pristine β-Si₃N₄(101̄0), B atom (bonded to 3 Cl, and to N of the surface) of intact adsorbed BCl3, adsorption density 0.76 nm⁻²; r²SCAN+rVV10 (remark: at best metastable, as a reacted form is lower; a bond of the surface opens); smallest bonded B–Cl distance 1.72 Å; longest B-Cl bond distance 2.03 Å; B–N(surf) bond length 1.55 Å; height h above the top non-H atom of the adsorbate-free slab 2.0 Å